MgF2 [P42/mnm], rutile-type structure, in shear on (110) along [001], other stresses relaxed | PBEsol | Cauchy shear stress at 21% shear strain: 9.37 GPa | Cauchy shear stress at 24.5% shear strain: 9.82 GPa | Cauchy shear stress at 26.2% shear strain: 9.74 GPa | Cauchy shear stress at 28% shear strain: 9.44 GPa
α-Ga2O3 (R-3c) with Si/(Si+Ga) = 3.12% (1.3×10²¹ cm⁻³), periodic array of neutral dopants, at the undoped r2SCAN lattice, no spin-orbit coupling | TASK on r2SCAN geometries (remark: not checked against measurements) | EF relative to the CB edge: 1.201 eV
beta-gallium oxide, Tc substitutional on Ga, charge +3, spin 1/2, on the Ga site with 4 O at a mean 1.84 Å, about Cs symmetry, nucleus: O with 1 Tc at 1.75 Å and 1 Ga at 2.18 Å, 1.75 Å from the atom with the most spin | r2SCAN on HSE06 geometries (remark: in a test radical the isotropic part was over 25% off the all-electron value) | a_iso(¹⁷O): -6.51 MHz | A_dip(¹⁷O) (A∥ = A_iso + 2A_dip): -11.9 MHz
amorphous InGaO_x (In/Ga = 1/5), Ga atom (bonded to 4 O at 1.80 to 1.88 Å) (the lower in coupling of 2 such), defect-free, quenched sample 4 | r²SCAN (remark: such values missed their lab check; a learned potential made the glass) | ⁷¹Ga quadrupole coupling constant (C_Q): 14.2 MHz | quadrupolar asymmetry parameter ηQ: 0.79
Si(111), with one Cl on each top Si atom, etch step (*Si)2SiCl2 → the surface without it + SiCl2(g) (SiCl2 leaving; once the site has reacted with 1 Cl2), 1.15 nm² cell | RPBE//r2SCAN+rVV10 (remark: r2SCAN+rVV10 missed its lab check on barriers; a structure isn't fully relaxed; an adsorbed atom starts beneath the surface; includes the strain of a crowded layer; its electronic state is in doubt) | kinetic barrier: 0.52 eV
near-interface dangling-bond defect on a Si atom bonded to three C atoms, in SiO2 on the polar (0001)/(000-1) surfaces of 4H-SiC, 0.8 Å into the 4H-SiC from interface 1, the Si face, (0001), of 4H-SiC against SiO2, total charge 0, reaction: Si-F + H2O → Si-OH + HF | r2SCAN+rVV10 (remark: one path at one site in one model; not checked against measurements) | forward activation energy: 2.61 eV | barrier height for the reverse reaction: 2.18 eV | reaction energy (negative = exothermic): 0.43 eV
AlN(10-10), with one NH2 on each top Al and one H on each top N, band of the rock of CH3 bonded to N (mixed with the rock of CH3 bonded to C; the lower in wavenumber of 2 such; 4 modes per cell) at the reacting site after the step N-H* + Hf(NEtMe)4 → N-Hf(NEtMe)3* + HNEtMe, 0.9 nm² cell | r2SCAN+rVV10 (remark: noisy force constants; the product may have lower forms) | fraction of the band's vibrational character from the assigned motion: 65 %
polar Pca2₁ phase of ZrO2 with 6.25 cat.% Nd and compensating vacancies on 1.56% of O sites, (001) film at +2% biaxial strain, one quasi-random Zr30Nd2O63 cell, uniform polarization reversal with oxygen crossing the cation planes, through Pbcm | r2SCAN+rVV10 | average displacement of the anions with respect to the cations: 0.749 Å | path-averaged dynamical charge of the anion: -2.07 e
gas-phase proton-transfer reaction RuCl4 + H2O2 → Ru(OOH)Cl3 + HCl | ωB97X-D3(BJ) | d(Ru–O) of the new bond in the first product: 1.80 Å | Mayer bond order of the new Ru-O bond in the first product: 1.20 | Hirshfeld partial charge on the Ru atom of the first product: 0.55 e | H-Cl distance (new bond, second product): 1.28 Å | H–Cl Mayer bond order in the second product (new bond): 0.99
gaseous Sn(OH)(iPr-amd), name: (N,N'-diisopropylacetamidinato)(hydroxo)tin | ωB97M-V without VV10//ωB97X-D3(BJ) (remark: not checked against measurements) | static isotropic electronic polarizability α_iso: 24.0 Å³
reactant complex (RC) for NbBr5 + (CH3)2NNH2 → Nb(CH3N(CH3)NH)Br4 + HBr (protolysis, gas phase), singlet | r2SCAN-D4//ωB97X-D3(BJ) (remark: not checked against measurements) | ΔH(298 K) relative to separated reactants: -97.1 kJ/mol
dissociation of adsorbed SiCl2N(CH3)2 into SiClN(CH3)2* and Cl* on Si-terminated Mo5Si3(110) | rev-vdW-DF2 (remark: not checked against measurements) | reaction energy E_rxn, non-interacting separate adsorbates: -0.50 eV
hydrogenated amorphous silicon carbonitride (a-SiCN:H, 21 at.% H, Si46N32C26H28 cell), reaction Si-C + H2 → Si-H + H-C of one molecule with one Si-C bond, at one 1.91 Å bond picked as typical, with the attacked Si bonded to 2 N and 2 C, and the leaving C to 1 H and 3 Si at angles of 97°, 112° and 127° to the bond | transition-state theory on r2SCAN+rVV10 (remark: not checked against measurements; the glass is a bond-switching model; other bonds change too; no tunnelling or back reaction) | log10 of the frequency factor in s⁻¹ at 25 °C, zero-point term included: 10.1 | log10 of the frequency factor in s⁻¹ at 400 °C, zero-point term included: 10.1 | log10 of the frequency factor in s⁻¹ at 900 °C, zero-point term included: 10.0
monoclinic Hf0.5Zr0.5O2, space group P21/c, doped with holmium (12.5% of cation sites) and containing 3.12% compensating oxygen vacancies, stress-free, one quasi-random Hf14Zr14Ho4O62 cell | r2SCAN+rVV10 | monoclinic angle β: 98.9 degrees | volume per cation: 35.30 Å³
polar orthorhombic ZrO2 (space group Pca2_1) with 6.25% of the cations replaced by Y and 3.12% by W, stress-free, one quasi-random Zr29Y2WO64 cell | r2SCAN+rVV10 | effective coordination number of oxygen: 3.3 | average length of bonds to O: 2.139 Å
SiHBr3 adsorbed on Si-terminated ZrSi2(021) (axes c < a < b) | rev-vdW-DF2 (remark: this method missed its lab check on binding energies) | harmonic ΔG_ads at 200 °C, 10 Pa: 0.77 eV | harmonic ΔG_ads at 300 °C, 10 Pa: 1.03 eV | harmonic ΔG_ads at 400 °C, 10 Pa: 1.28 eV
otherwise clean AlAs(110), reaction PHC(CH3)3* → PH* + H* + CH2C(CH3)2(g) (β-hydride elimination; the group's β H atom goes to a surface As atom that is bonded to its site) at two bonded surface atoms (Al-PHC(CH3)3 and As-H), 1.36 nm² cell | r2SCAN+rVV10 | E_ZPE(TS) − E_ZPE(initial state): -0.17 eV | ZPE(separated products) − ZPE(initial state): -0.24 eV
bare Co(0001) slab, Cl atom (bonded to 3 Co of the surface) of the adsorbed product of the step TaCl5 → TaCl4* + Cl*, coverage 1.19 per nm² | RPBE ΔSCF on r2SCAN+rVV10 geometries (remark: not checked against measurements; the product may have lower forms) | ΔEB(Cl 2p3/2) + Φ(adsorbate-free surface), relative to the average over 5 Cl bonded to Ta in gaseous TaCl5: -2.46 eV
amorphous HfF4 model, reaction Hf(OCH3)4* → Hf vacancy + Hf(OCH3)4(g) at a top Hf atom (originally bonded to 6 F), 1.39 nm² cell | rev-vdW-DF2//r2SCAN+rVV10 (remark: not checked against measurements; a state may be metastable; one site of one small amorphous model) | etch product desorption energy: 3.17 eV
amorphous Ga-Zn oxide (Ga:Zn = 5:1), O atom (bonded to 3 Ga at 1.84 to 1.95 Å), defect-free, quenched sample 5 | HSE06 on r2SCAN geometries (remark: such values missed their lab check; a learned potential made the glass) | ¹⁷O C_Q: 6.24 MHz
diffusion of the pair of substitutional Cu and a vacancy on Ta sites along the (0001) twin boundary in WC-type TaN | PBEsol (remark: not checked against measurements) | migration barrier Em, [11-20] direction: 3.07 eV | migration barrier Em, [-1100] direction: 3.07 eV
Ta(CH3O)3* on Al3Ta(110) (Al-terminated) with 10.8 O per nm² pre-adsorbed, 1.4 nm² cell | rev-vdW-DF2 (remark: the surface itself rearranges; the layer rearranges into a lower form than its reference) | closest Ta(ads)–Al(surf) contact: 2.78 Å | shortest Ta-Ta bond length at the adsorbate/surface interface: 2.79 Å | closest O(ads)–Al(surf) contact: 1.86 Å | longest Ta-O bond length in the adsorbate: 2.11 Å | longest C-O bond length in the adsorbate: 1.44 Å
cubic Al1 Ir1 [Pm-3m], titanium substituting for aluminum (Ti_Al) | optB86b-vdW on r2SCAN geometries (remark: not checked against measurements) | Ti impurity formation energy, referenced to bulk Ti and bulk Al: 0.09 eV
zinc-blende ZnS [F-43m], sulfur-on-zinc antisite defect (S_Zn), net spin 0 μB at charge 0 and 1 μB at charge -1 | DD-r2SCAN (remark: a lower electronic state was found; the carrier changes its orbital on the way; one vibration describes it poorly; from an extrapolated curve; such barriers missed their lab check, and real ones can be far lower) | classical barrier for electron capture at charge state 0 (configuration-coordinate diagram): 0.06 eV
OsAl [Pm-3m], free-standing 0.21 nm thick (110) film, 1 atomic layer, 300 K, current along [1-10] | RPBE on rescaled r2SCAN geometries (remark: not checked against measurements; the relaxation wasn't fully converged) | ballistic conductance per unit width G/W: 4.59 G₀/nm | Sharvin conductance per unit cross section GSh/A: 1.66 ×10¹⁵ S/m² | ballistic conductance per unit area relative to bulk: 1.24 | conductivity ratio σ/σ_bulk assuming equal, constant relaxation times: 1.52 | majority-spin ballistic conductance fraction G_maj/(G_maj + G_min): 43 %
SnS2 monolayer on a polar CuGaP2Se6 monolayer, √3×√3 on 1×1 cells, rotated by 30°, the polar layer strained to fit, as the polar layer's dipole switches from away from SnS2 to toward it | rev-vdW-DF2 (remark: not checked against measurements) | change in the electrostatic potential step ΔV (vacuum above minus vacuum below): 0.521 V | VBO change (SnS2 edge minus polar-layer edge): -0.222 eV | change in conduction band offset (SnS2 CBM minus polar-layer CBM): -0.204 eV | atom-averaged electrostatic potential shift, SnS2 minus polar layer: 0.224 V
amorphous indium gallium zinc oxide with an atomic ratio of In:Ga:Zn = 2:3:1, O atom (neighbours Ga at 1.88 Å (which has 5 O), Zn at 1.90 Å (4 O), In at 2.27 Å (5 O), Zn at 2.28 Å (5 O)), defect-free, quenched sample 1, 1 eV broadening, energy scale calibrated to ZnO's measured peak | r2SCAN with half a core hole (remark: such values missed their lab check; a learned potential made the glass) | onset energy of the oxygen K-edge NEXAFS spectrum at the 0.25 Mb level: 531.73 eV | O K-edge XAS centroid (528–548 eV): 538.74 eV | 1st peak energy in O K-XANES (of 3 peaks): 534.9 eV | O K-edge absorption peak energy (2nd of 3 peaks): 536.9 eV | O K-edge XANES peak position (peak 3 of 3): 540.9 eV
amorphous InZnO_x (In/Zn = 1/1), O atom (bonded to 1 In and 2 Zn at 1.87 to 2.04 Å), defect-free, quenched sample 7 | r²SCAN (remark: such values missed their lab check; a learned potential made the glass) | ¹⁷O C_Q: 3.49 MHz | quadrupolar asymmetry parameter ηQ: 0.76
hydroxyl-terminated alpha-Al2O3(0001) with 5.1 terminal and 5.1 bridging OH groups per square nanometer, surface O atom (bonded to 3 Al; accepting an H bond from O; 2.3 Å below the adsorbate-free surface's top heavy atom) beside intact adsorbed acetic acid, coverage 0.73 per nm² | r2SCAN+rVV10 (remark: a bond of the surface opens) | minimum O–Al bond length: 1.77 Å | maximum bond distance r_max(O–Al): 1.91 Å | hydrogen-bond distance to the H of the donor O–H group: 1.58 Å
gas-phase ion-pair formation e⁻ + Fe(cod) → Fe⁻ + cod⁺ + e⁻, cod: 1,5-cyclooctadiene | PBE0-D3(BJ)//ωB97X-D3(BJ) (remark: not checked against measurements) | reaction threshold energy from thermochemistry at 0 K: 9.19 eV
the reaction Al(C2H5)2(Cp)* → Al(C2H5)(Cp)* + C2H5* on Al-terminated RuAl(100) | r2SCAN+rVV10//rev-vdW-DF2 (remark: the same calculation in rev-vdW-DF2 missed its lab check; an adsorbate's ring lies on the surface, and has nearly left its metal) | reaction barrier measured from the adsorbed reactant: 0.84 eV
Ir(111), with a quarter layer of O in fcc hollows (2×2), C atom (bonded to 3 H and C; one of 3 alike) of intact adsorbed tBuOH, coverage 0.98 per nm² | RPBE ΔSCF on r2SCAN+rVV10 geometries (remark: not checked against measurements; the hole is probably overscreened in this small cell) | core-level C 1s binding-energy shift (relative to C bonded to 3 H and C in gaseous tBuOH, after adding the adsorbate-free surface's work function): -0.42 eV